Calculated properties

- diffusion of the interstitial H along the Σ3 (111)[1-10] symmetric tilt grain boundary in CsCl-type IrAl: DFT-PBEsol (remark: not checked against measurements) segregation energy from the same defect in bulk IrAl (negative if bound) -1.52 eV